formula	case	theory	ΔQ (0/-1) [amu^½ Å]	maximum atomic displacement between charge states 0 and -1 [angstrom]
Si (silicon)	interstitial Rh (Rh_{i}), spin-polarized, total moment 1 μB at charge state 0 and 0 μB at charge state -1	HSE06	4.41	0.41